Zr2TiSe6, 2D sheet by DFT (r2SCAN) (remark: doubtful: the cell and its end members may not have kept one structure) -> alloy formation energy referenced to the corresponding TiSe2 and ZrSe2 sheets 16.13 meV per atom